formula, system, theory, remark, result
trisilylamine adsorbed on bare amorphous InGaZnO4, "molecular adsorption, coverage 0.86 nm⁻²", r²SCAN+rVV10, "one small patch, and a learned potential made the glass; at best metastable, as a reacted form is lower in r2SCAN+rVV10", "total Bader charge summed over the adsorbate atoms, net of nuclear charge 0.23 e; ΔE_vac on adsorption -0.49 eV"
intermediate formed when NbF₅ undergoes gas-phase ligand exchange with AlI₃ to yield NbF₄I and AlFI₂, "spin multiplicity 1, containing both the breaking and the forming bonds", PBE0-D3(BJ)//ωB97X-D3(BJ), not checked against measurements, "H_rel (298 K, separated reactants as zero) -95.9 kJ/mol"
reaction WH(Cp)* → W(Cp)* + H* on W(110), -, rev-vdW-DF2, this method puts whole depositions too far uphill, ΔrE for separately adsorbed species 0.22 eV
beta-Si₃N₄, "C_Si-C_Si associate, charge +1, spin 1/2, about Cs symmetry, nucleus: Si with 4 N at 1.72 to 1.76 Å, 3.11 Å from the atom with the most spin, mean of 2 alike", r²SCAN on HSE06 geometries, the isotropic part lacks core polarization, isotropic HFCC of ²⁹Si 3.16 MHz; anisotropic part b of the silicon-29 hyperfine interaction (where A∥ = a + 2b) -0.61 MHz
C₂H₅-covered Ni(111), surface cell area 0.85 nm², optB88-vdW//rev-vdW-DF2, "not checked against measurements; a forced packing, past saturation", "ΔEf per adsorbate at 9.4 nm^-2 vs. CH₄(g) and H₂(g), mean 1.95 eV; ΔEf per adsorbate at 10.6 nm^-2 vs. CH₄(g) and H₂(g), mean 2.28 eV"
Ta interstitial in a-MoN, "seeded in the largest open-volume sites and relaxed, site-averaged", PBEsol on r²SCAN geometries, the same calculation in r2SCAN missed its lab check; a learned potential made the glass; some hops end in hardly any well; other atoms move most in some hops; single hops understate the barrier to diffusion, "single-hop diffusion barrier, easiest hop 1.90 eV; E_sol at the TS of the minimum-barrier hop (vs. bulk Ta) 0.14 eV"
"Ru/o-Hf₀.₅Zr₀.₅O₂/Ru stack in short circuit ((111)-oriented Pca2_1 film, (0001)-oriented metal)", "6 cation planes thick, ordered alloy, hcp Ru strained to fit the film, abrupt single-domain model, polarization counted from cubic fluorite, with 1/2 O added and 1/2 H added for each outermost cation at its top interface, polarized away from the top interface", PBEsol on r²SCAN+rVV10 geometries, not checked against measurements; includes any change in the interface's reconstruction, "energy change from the stoichiometric interface (relative to O2 and H2 at 0 K, uncorrected) -2.64 eV per OH added"
interstitial Y solute atom in hydrogenated amorphous silicon carbonitride SiCN:H (39% H), "q = 0, ensemble mean over amorphous models, lowest-energy site in each", r²SCAN, the glass is a bond-switching model, net Bader charge of Y 1.85 e; net magnetic moment (spin) 1 μ_B
"bare α-quartz SiO2(0001), closed by siloxane bridges", "band of the Si-O stretch of O bonded to Hf and Si (mixed with the motion of the slab's own bonds; one mode per cell) at the reacting site after the step HfCl4 → HfCl3* + Cl*, 1.4 nm² cell", r²SCAN+rVV10, the product may have lower forms, mean length of the bonds involved in the stretch 1.607 Å; axial component of the bond's Cartesian interatomic force constant 26.2 eV/Å²; assigned motion's contribution to the vibrational band 59 %
gas-phase ligand exchange Ti(N(CH3)2)4 + Al(CH3)3 → Ti(N(CH3)2)3(CH3) + Al(N(CH3)2)(CH3)2, -, ωB97M-V//ωB97X-D3(BJ), -, Eckart-barrier tunneling enhancement factor at the highest saddle point at 100 °C 1; Eckart-barrier tunneling enhancement factor at the highest saddle point at 200 °C 1; Eckart-barrier tunneling enhancement factor at the highest saddle point at 300 °C 1; Eckart-barrier tunneling enhancement factor at the highest saddle point at 400 °C 1
m-HfO₂, "Auᵢ, total magnetic moment 0 μB for q = +3 and 1 μB for q = +2", HISS, one charge is never the lowest (negative U); such values missed their lab check, "vertical luminescence energy for conduction-band electron capture, initial defect charge +3 2.32 eV; vertical photoionisation energy for electron release from charge state +2 5.27 eV"
gaseous GaMe2(OH2)⁺, "singlet, cation of: aquadimethylgallium", ωB97X-D3(BJ), -, vibrational zero-point energy 2.657 eV
amorphous In-Ga oxide (In:Ga = 3:1), "O atom (neighbours In at 2.11 Å (which has 6 O), In at 2.17 Å (6 O), In at 2.17 Å (6 O)), defect-free, quenched sample 4", LAK ΔSCF on r²SCAN geometries, not checked against measurements; a learned potential made the glass, oxygen 1s core-level binding energy minus its mean value in the film without defects -0.46 eV
filled skutterudite BaOs₄Sb₁₂, r2SCAN lattice parameters and atomic positions, r²SCAN + Boltzmann transport with a constant relaxation time, this method missed its lab check on Hall coefficients for a constant mean free path, ordinary low-field Hall coefficient RH at 295 K (negative for electrons) 5.34 ×10⁻¹⁰ m³/C
the aqueous oxidation of the Si-Si bond of Si(OH)3-SiH3 (a cluster model of silicon) by H2O2, "4 further explicit waters, etchant at 1 mol/L, multistep oxidation", LC-ωPBE-D3(BJ)/SMD//B3LYP-D4, this method missed its lab check, largest free energy barrier at 25 °C measured from the reactants or any preceding minimum 113.7 kJ/mol; log10 of the per-bond transition state theory rate in s⁻¹ at 25 °C in 1 M etchant -7.1
reaction Ru(dmbd)(CO)* → Ru(CO)* + dmbd* on Al-terminated RuAl(100), "dmbd: 2,3-dimethylbutadiene", optB88-vdW//rev-vdW-DF2, this method puts whole depositions too far uphill, ΔrE for separately adsorbed species 0.66 eV